Computed values

crystal & symmetry & theory & remark & energy of mixing ΔE_mix (reference states: CsPbBr3 and CsPbCl3, both in space group Pm-3m) [meV atom⁻¹] \\
\hline
CsPbBr2Cl & P4/mmm & DFT (LDA) & doubtful: it includes the strain energy of another functional's geometry & 1.374 \\
tetragonal CsPbBrCl2 & P4/mmm & PBEsol0 & doubtful: it includes the strain energy of another functional's geometry & 0.766 \\